Simulation summary

At the PBE0@PBE level, ordered Ge0.5Si0.5O2 (P63, No. 173) (at 12 GPa) shows a computed band gap of 7.3 eV.